DFT results

When cesium strontium calcium fluoride (Cs₃SrCa₂F₉) (P3̄m1) is calculated with r2SCAN, the electron effective mass is 0.47 mₑ.

We ran r2SCAN+rVV10 on sodium barium antimonide (NaBaSb) (P6̄2m) and found that its electron effective mass is 0.37 mₑ.

When manganese chromium sulfide (MnCr₂S₄) (C2/m) is calculated with r2SCAN, the electron effective mass is 3.80 mₑ.

When lithium lead protactinium chloride (Li₂PbPaCl₈) (P1̄) is calculated with r2SCAN+rVV10, the electron effective mass is 44.00 mₑ.

We ran r2SCAN on antiperovskite Mg₃BiN and found that its electron effective mass is 0.23 mₑ.

When As2SO6 (P21212) is calculated with r2SCAN+rVV10, the electron effective mass is 1.80 mₑ.

When Hg₃HfSe₂F₆ (P3̄m1) is calculated with r2SCAN, the electron effective mass is 0.69 mₑ.

We ran r2SCAN on Y2S6O21 (P-1) and found that its electron effective mass is 4.00 mₑ.

We ran r2SCAN on silver niobium oxide (Ag₂Nb₄O₁₁) (R3c) and found that its electron effective mass is 2.00 mₑ.

We ran r2SCAN+U+rVV10 on rubidium manganese rhodium chloride (RbMnRhCl₆) (P312) and found that its electron effective mass is 9.20 mₑ.

When barium rhenium hydride (BaReH₉) (Cmcm) is calculated with r2SCAN, the electron effective mass is 1.20 mₑ.

When Dy₂GeBr₂ (P3̄m1) is calculated with r2SCAN+rVV10, the electron effective mass is 0.29 mₑ.